Computed values

oxidative attack by H2SO5 on the Si–H bond of Si(OH)3-H in water, 3 further explicit waters, etchant at 1 mol/L, its parts already together, multistep oxidation by ωB97M-V/SMD//B3LYP-D4 (remark: this method missed its lab check) => gas-phase electronic contribution to the activation free energy at 25 °C 8.7 kJ mol⁻¹, continuum solvation contribution to the Gibbs energy of activation at 25 °C 43.0 kJ mol⁻¹, ZPE part of the Gibbs barrier (25 °C) -1.8 kJ mol⁻¹, ΔH_therm contribution to ΔG‡(25 °C) -0.7 kJ mol⁻¹, entropic contribution (−TΔS‡) to the Gibbs free energy of activation at 25 °C 50.9 kJ mol⁻¹
oxidation of the Si-Si bond in the Si(OH)3-Si(SiH3)2GeH3 cluster (a model for SiGe) by CH3C(O)OOH in aqueous medium, 3 further explicit waters, etchant at 1 mol/L, multistep oxidation by ωB97M-V/SMD//B3LYP-D4 (remark: this method missed its lab check) => gas-phase electronic contribution to the activation free energy at 25 °C 19.5 kJ mol⁻¹, continuum solvation contribution to the Gibbs energy of activation at 25 °C -14.8 kJ mol⁻¹, ZPE part of the Gibbs barrier (25 °C) 5.1 kJ mol⁻¹, ΔH_therm contribution to ΔG‡(25 °C) -2.3 kJ mol⁻¹, entropic contribution (−TΔS‡) to the Gibbs free energy of activation at 25 °C 60.9 kJ mol⁻¹
OH⁻-induced Si-H bond rupture in the SiH2(GeH3)-H cluster of SiGe, with N(CH3)4⁺, in water, 3 further explicit waters, etchant at 1 mol/L, its parts already together, associative path by ωB97M-V/SMD//B3LYP-D4 (remark: this method missed its lab check) => gas-phase electronic contribution to the activation free energy at 25 °C -34.0 kJ mol⁻¹, continuum solvation contribution to the Gibbs energy of activation at 25 °C 51.5 kJ mol⁻¹, ZPE part of the Gibbs barrier (25 °C) 1.5 kJ mol⁻¹, ΔH_therm contribution to ΔG‡(25 °C) -1.8 kJ mol⁻¹, entropic contribution (−TΔS‡) to the Gibbs free energy of activation at 25 °C 51.3 kJ mol⁻¹
aqueous-phase rupture of the Si–O linkage by H2O in titanium silicate modeled as the cluster Si(OH)3-OTi(OH)3, 3 further explicit waters, in pure water, associative path by ωB97M-V/SMD//B3LYP-D4 (remark: this method missed its lab check; the metal has fewer neighbors than in many solids, so may react far more easily than its film; the metal may hold too few waters; forms with a further bridge, which can be much lower, were left out) => gas-phase electronic contribution to the activation free energy at 25 °C 64.7 kJ mol⁻¹, continuum solvation contribution to the Gibbs energy of activation at 25 °C -17.0 kJ mol⁻¹, ZPE part of the Gibbs barrier (25 °C) 6.4 kJ mol⁻¹, ΔH_therm contribution to ΔG‡(25 °C) -4.7 kJ mol⁻¹, entropic contribution (−TΔS‡) to the Gibbs free energy of activation at 25 °C 12.5 kJ mol⁻¹
aqueous cleavage of the Si-C bond of SiF3-C≡CH (a cluster model of a low-k film, as made or after a plasma) by OH⁻, 3 further explicit waters, etchant at 1 mol/L, associative path by ωB97M-V/SMD//B3LYP-D4 (remark: this method missed its lab check) => gas-phase electronic contribution to the activation free energy at 25 °C 56.1 kJ mol⁻¹, continuum solvation contribution to the Gibbs energy of activation at 25 °C 32.5 kJ mol⁻¹, ZPE part of the Gibbs barrier (25 °C) -6.0 kJ mol⁻¹, ΔH_therm contribution to ΔG‡(25 °C) -1.8 kJ mol⁻¹, entropic contribution (−TΔS‡) to the Gibbs free energy of activation at 25 °C 3.3 kJ mol⁻¹
wet-etch step in which HF(aq) cleaves the Ga-O bond of Ga(OH)2(H2O)-OZn(OH)(H2O)2 (a cluster standing in for IGZO, ITO or another oxide of In, Ga, Zn or Sn), 3 further explicit waters, etchant at 1 mol/L, a path on which the metal first binds the new group by ωB97M-V/SMD//B3LYP-D4 (remark: this method missed its lab check; the metal has fewer neighbors than in many solids, so may react far more easily than its film; the metal may hold too few waters; ωB97M-V's barriers on metals are below measured ones; forms with a further bridge, which can be much lower, were left out) => gas-phase electronic contribution to the activation free energy at 25 °C 139.3 kJ mol⁻¹, continuum solvation contribution to the Gibbs energy of activation at 25 °C -90.5 kJ mol⁻¹, ZPE part of the Gibbs barrier (25 °C) -8.1 kJ mol⁻¹, ΔH_therm contribution to ΔG‡(25 °C) 2.7 kJ mol⁻¹, entropic contribution (−TΔS‡) to the Gibbs free energy of activation at 25 °C -7.4 kJ mol⁻¹
aqueous-phase scission of the indium–arsenic bond in In(OH)2(H2O)-AsH2 (a molecular model for InAs) by HF, 1 further explicit water, etchant at 1 mol/L, a path on which the metal first binds the new group by ωB97M-V/SMD//B3LYP-D4 (remark: this method missed its lab check; the metal has fewer neighbors than in many solids, so may react far more easily than its film; the metal may hold too few waters; ωB97M-V's barriers on metals are below measured ones) => gas-phase electronic contribution to the activation free energy at 25 °C 199.7 kJ mol⁻¹, continuum solvation contribution to the Gibbs energy of activation at 25 °C -78.2 kJ mol⁻¹, ZPE part of the Gibbs barrier (25 °C) -18.9 kJ mol⁻¹, ΔH_therm contribution to ΔG‡(25 °C) -0.8 kJ mol⁻¹, entropic contribution (−TΔS‡) to the Gibbs free energy of activation at 25 °C 1.7 kJ mol⁻¹
In-O bond breaking by acid hydrolysis (H3O⁺, aqueous) in the InCl2(H2O)-OIn(OH)2(H2O) cluster model of In2O3, 3 further explicit waters, etchant at 1 mol/L, hydrolysis by ωB97M-V/SMD//B3LYP-D4 (remark: this method missed its lab check; the metal has fewer neighbors than in many solids, so may react far more easily than its film; the metal may hold too few waters; ωB97M-V's barriers on metals are below measured ones; forms with a further bridge, which can be much lower, were left out) => gas-phase electronic contribution to the activation free energy at 25 °C 26.1 kJ mol⁻¹, continuum solvation contribution to the Gibbs energy of activation at 25 °C 21.3 kJ mol⁻¹, ZPE part of the Gibbs barrier (25 °C) -8.3 kJ mol⁻¹, ΔH_therm contribution to ΔG‡(25 °C) -3.5 kJ mol⁻¹, entropic contribution (−TΔS‡) to the Gibbs free energy of activation at 25 °C 6.7 kJ mol⁻¹